We ran harmonic transition-state theory on optB88-vdW//rev-vdW-DF2 on the transfer of CH3N(CH3)CH2C(CH3)O from adsorbed Ni(CH3N(CH3)CH2C(CH3)O) onto the Al-terminated NiAl(100) surface leaving Ni as an adatom (remark: the same calculation in rev-vdW-DF2 missed its lab check on barriers; an earlier saddle may be higher) and found that its log10 of the forward rate constant in s⁻¹ at 200 °C is 7.2, its log10 of the forward rate constant in s⁻¹ at 300 °C is 8.1, its log10 of the forward rate constant in s⁻¹ at 400 °C is 8.7 and its log₁₀(k_−1/s⁻¹), reverse step, per site with θ = 1 for each reacting adsorbate, T = 300 °C is 4.8.
When the elementary step CH3CH2I* → CH2CH2I* + H* on CO-covered Ru(0001) with 9.8 preadsorbed CO per nm² (1.02 nm² cell) is calculated with harmonic transition-state theory on rev-vdW-DF2 (remark: this method missed its lab check on clean surfaces' barriers; only an estimate, as no saddle converged; further bonds break past the saddle), the log10 of the forward rate constant in s⁻¹ at 200 °C is 1.3, the log10 of the forward rate constant in s⁻¹ at 300 °C is 3.1 and the log10 of the forward rate constant in s⁻¹ at 400 °C is 4.4.
We ran harmonic transition-state theory on optB88-vdW//rev-vdW-DF2 on the elementary step CH2CH* + O* → C2H2* + OH* on Ir(100) (remark: the same calculation in rev-vdW-DF2 missed its lab check on barriers) and found that its log10 of the site-normalized forward rate constant in s⁻¹ at unit coverages, 200 °C is 3.9, its log10 of the site-normalized forward rate constant in s⁻¹ at unit coverages, 300 °C is 5.5, its log10 of the site-normalized forward rate constant in s⁻¹ at unit coverages, 400 °C is 6.7 and its log₁₀(k_−1/s⁻¹), reverse step, per site with θ = 1 for each reacting adsorbate, T = 300 °C is -0.7.
When the reaction SiH4* → SiH3* + H* on Mo(321) precovered with 5.4 Si per nm² (1.11 nm² cell) is calculated with harmonic transition-state theory on optB88-vdW//rev-vdW-DF2 (remark: the same calculation in rev-vdW-DF2 missed its lab check on clean surfaces' barriers; an adsorbed state may be short-lived; it may split as it lands), the log10 of the forward rate constant in s⁻¹ at 200 °C is 12.9, the log10 of the forward rate constant in s⁻¹ at 300 °C is 12.9 and the log10 of the forward rate constant in s⁻¹ at 400 °C is 12.9.